rhombohedral GeSb<sub>2</sub>Te<sub>4</sub>(0001)/CdSb-type ZnAs(001) by r2SCAN+rVV10 with HSE06 band edges -> VBM of GeSb<sub>2</sub>Te<sub>4</sub> relative to ZnAs -0.05 eV, CBM of GeSb<sub>2</sub>Te<sub>4</sub> relative to ZnAs -0.83 eV
P4/nmm Bi2OS2(001) on Fm-3m SrF2(110) by r2SCAN+rVV10 with HSE06 band edges -> VBM of Bi<sub>2</sub>OS<sub>2</sub> relative to SrF<sub>2</sub> 4.22 eV, CBM of Bi<sub>2</sub>OS<sub>2</sub> relative to SrF<sub>2</sub> -4.19 eV
tetragonal PbTiO<sub>3</sub>(100)/tetragonal Pb<sub>2</sub>ZrTiO<sub>6</sub>(110) [perovskite (100)] by r2SCAN+rVV10 with HSE06 band edges -> VBM of PbTiO<sub>3</sub> relative to Pb<sub>2</sub>ZrTiO<sub>6</sub> 0.10 eV, CBM of PbTiO<sub>3</sub> relative to Pb<sub>2</sub>ZrTiO<sub>6</sub> -0.17 eV
cubic GeTe(100)/cubic SiC<sub>2</sub>N<sub>4</sub>(100) by r2SCAN+rVV10 with HSE06 band edges -> VBM of GeTe relative to SiC<sub>2</sub>N<sub>4</sub> 3.31 eV, CBM of GeTe relative to SiC<sub>2</sub>N<sub>4</sub> -1.99 eV
cubic CdTe(110)/orthorhombic BaAu<sub>2</sub>P<sub>4</sub>(001) by r2SCAN+rVV10 with HSE06 band edges -> VBM of CdTe relative to BaAu<sub>2</sub>P<sub>4</sub> -0.97 eV, CBM of CdTe relative to BaAu<sub>2</sub>P<sub>4</sub> -0.43 eV
cubic PbS(110)/cuprite Cu<sub>2</sub>O(110) by r2SCAN+rVV10 with HSE06 band edges (remark: this method missed its lab check) -> VBM of PbS relative to Cu<sub>2</sub>O 0.20 eV, CBM of PbS relative to Cu<sub>2</sub>O -1.45 eV
tetragonal Ba<sub>2</sub>CaWO<sub>6</sub>(101)/rhombohedral GeSb<sub>2</sub>Te<sub>4</sub>(0001) by r2SCAN+rVV10 with HSE06 band edges (remark: this method missed its lab check) -> VBM of Ba<sub>2</sub>CaWO<sub>6</sub> relative to GeSb<sub>2</sub>Te<sub>4</sub> -0.35 eV, CBM of Ba<sub>2</sub>CaWO<sub>6</sub> relative to GeSb<sub>2</sub>Te<sub>4</sub> 3.77 eV
tetragonal Bi<sub>2</sub>OS<sub>2</sub>(001)/defect chalcopyrite ZnAl<sub>2</sub>Se<sub>4</sub>(100) by r2SCAN+rVV10 with HSE06 band edges -> VBM of Bi<sub>2</sub>OS<sub>2</sub> relative to ZnAl<sub>2</sub>Se<sub>4</sub> 1.13 eV, CBM of Bi<sub>2</sub>OS<sub>2</sub> relative to ZnAl<sub>2</sub>Se<sub>4</sub> -1.44 eV
tetragonal Bi<sub>2</sub>OS<sub>2</sub>(001)/ε-GaSe(0001) by r2SCAN+rVV10 with HSE06 band edges -> VBM of Bi<sub>2</sub>OS<sub>2</sub> relative to GaSe 0.05 eV, CBM of Bi<sub>2</sub>OS<sub>2</sub> relative to GaSe -1.07 eV
tetragonal Ag<sub>4</sub>SiO<sub>4</sub>(101)/rhombohedral Bi<sub>2</sub>Te<sub>3</sub>(0001) by r2SCAN+rVV10 with HSE06 band edges -> VBM of Ag<sub>4</sub>SiO<sub>4</sub> relative to Bi<sub>2</sub>Te<sub>3</sub> -0.25 eV, CBM of Ag<sub>4</sub>SiO<sub>4</sub> relative to Bi<sub>2</sub>Te<sub>3</sub> 1.46 eV
cubic PbTe(100)/spinel ZnAl<sub>2</sub>S<sub>4</sub>(100) by r2SCAN+rVV10 with HSE06 band edges (remark: this method missed its lab check) -> VBM of PbTe relative to ZnAl<sub>2</sub>S<sub>4</sub> 2.02 eV, CBM of PbTe relative to ZnAl<sub>2</sub>S<sub>4</sub> -1.19 eV
cubic InP(100)/chalcopyrite MgGeAs<sub>2</sub>(001) by r2SCAN+rVV10 with dielectric-dependent hybrid r2SCAN band edges (remark: not checked against measurements) -> VBM of InP relative to MgGeAs<sub>2</sub> -0.16 eV
orthorhombic MoO<sub>3</sub>(100)/cubic C(110) by r2SCAN+rVV10 with HSE06 band edges -> VBM of MoO<sub>3</sub> relative to C -0.93 eV, CBM of MoO<sub>3</sub> relative to C -3.03 eV
rhombohedral GeTe(11-20)/tetragonal Na<sub>2</sub>HgO<sub>2</sub>(001) by r2SCAN+rVV10 with HSE06 band edges (remark: this method missed its lab check) -> VBM of GeTe relative to Na<sub>2</sub>HgO<sub>2</sub> 0.50 eV
tetragonal ZnSiAs<sub>2</sub>(110)/cubic SiGe(110) by r2SCAN+rVV10 with HSE06 band edges (remark: not checked against measurements) -> VBM of ZnSiAs<sub>2</sub> relative to SiGe -0.47 eV, CBM of ZnSiAs<sub>2</sub> relative to SiGe 0.21 eV
Pnma LaAsTe(101) on Fm-3m GeTe(100) by r2SCAN+rVV10 with HSE06 band edges (remark: this method missed its lab check) -> VBM of LaAsTe relative to GeTe -0.04 eV
I-42d AgInS2(101) on I-42d ZnSnAs2(101), fit 2 by r2SCAN+rVV10 (remark: this method missed its lab check) -> VBM of AgInS<sub>2</sub> relative to ZnSnAs<sub>2</sub> -0.36 eV, CBM of AgInS<sub>2</sub> relative to ZnSnAs<sub>2</sub> 0.16 eV
tetragonal MgF<sub>2</sub>(110)/cubic BAs(111)B by r2SCAN+rVV10 with HSE06 band edges -> VBM of MgF<sub>2</sub> relative to BAs -6.78 eV, CBM of MgF<sub>2</sub> relative to BAs 1.09 eV
cubic GaSb(100)/chalcopyrite ZnSnSb<sub>2</sub>(100), coincidence cell 3 by r2SCAN+rVV10 with HSE06 band edges (remark: not checked against measurements) -> VBM of GaSb relative to ZnSnSb<sub>2</sub> -0.05 eV, CBM of GaSb relative to ZnSnSb<sub>2</sub> 0.20 eV